First-principles data

crystal & symmetry & functional & pressure derivative of the band gap [meV/GPa] & theoretical dE_g/d ln V [eV] & theoretical change in the smallest direct energy gap per unit volumetric strain [eV] & B [GPa] \\
\hline
potassium stannate trihydrate & R-3, No. 148 & r²SCAN & 74.7 & -2.84 & -2.84 & 38.1 \\